{"compound": "O vacancy close to the Si(001)/Si₄O₅N₂ interface", "system": "4.7 Å into the amorphous Si4O5N2 from interface 1, total charge 0, reaction: among the atoms of Si-Si + HF, a step that breaks F-H and forms Si-H and Si-F", "method": "r²SCAN+rVV10", "remark": "one path at one site in one model; a more direct path may be much lower; may include a change elsewhere in the stack; not checked against measurements", "transition-state energy relative to the isolated neutral site and gas-phase HF [eV]": 0.06}